Simulation summary

When Cu3AsSeS3 in Ama2 is calculated with r²SCAN, the volume is 19 Å³ per atom.
We ran PBEsol+D3 on Li2BrI in P4/mmm and found that its formation energy is -1.8 eV per atom.
We ran GGA-PBEsol on LaBi3Mo4N12 in C2 and found that its hole mass (harmonic mean over directions) is 0.993 m_e.
We ran GGA-PBEsol on MgZn2O3 in P-3m1 and found that its volume is 10 Å³ per atom.
When Al3SbO7 in R3m is calculated with GGA-PBEsol, the formation energy is -2.4 eV per atom.
We ran r2SCAN+D3(BJ) on SnH2Br2 in C2/c (remark: doubtful) and found that its hole mass (harmonic mean over directions) is 1.851 m_e.
When LiNbO3-type LiTaO3 is calculated with HSE, the lattice constant a is 5.140 Å, the lattice constant c is 13.78 Å, the density is 7.452 g/cm³, the mean distance to the nearest neighbour is 1.938 Å, the shortest distance from O to its first shell of neighbours is 1.912 Å and the longest distance from O to its first shell of neighbours is 2.283 Å. As measured, LiTaO3 (R3c) has a = 5.159, c = 13.76 Å (rhombohedral) and a density of 7.4564 g/cm³ (single crystal).
We ran DFT-LDA on Rb2MnH4 in I4/mmm (remark: not the ground state) and found that its computed band gap is 0.0 eV.
We ran MACE-MPA-0 (machine-learned potential) on CoTiF6 in Fm-3m and found that its bulk modulus is 82 GPa.
We ran DFT-LDA on VPdAu in Pmmm and found that its density of states within about 0.2 eV of the Fermi level is 0.799 states/eV per atom.
When MAX-phase Ti2GaC (under uniaxial strain of -2.4% in the [0001] direction) is calculated with r²SCAN, the density of states within about 0.2 eV of the Fermi level is 0.329 states/eV per atom, the energy relative to the unstrained cell is 6.709 meV/atom and the uniaxial stress, positive in tension is -6.520 GPa.
When TiAu2 in I4/mmm (+0.75% biaxial strain in the (110) plane) is calculated with GGA-PBEsol, the lattice constant a is 3.428 Å, the lattice constant c is 8.563 Å, the density is 14.59 g/cm³, the mean distance to the nearest neighbour is 2.790 Å, the shortest distance from Ti to its first shell of neighbours is 2.790 Å and the longest distance from Ti to its first shell of neighbours is 2.874 Å. Experiment gives unstrained TiAu2 (C11b, I4/mmm) a = 3.419, c = 8.514 Å.
When BaMgF2 in R-3m is calculated with DFT-LDA, the formation energy is -3.0 eV per atom.
We ran MS1 on WTi2S2Se4 in P3m1 (remark: doubtful: it includes the strain energy of another functional's geometry) and found that its formation energy is -0.9 eV per atom.
When CuGaTi2O6 in R3 (-3.6% isotropic strain within the (10-10) plane) is calculated with GGA-PBEsol (remark: doubtful), the hole mass (harmonic mean over directions) is 6.327 m_e.
When PbHg2S2Se in C2 is calculated with r²SCAN, the computed band gap is 1.4 eV.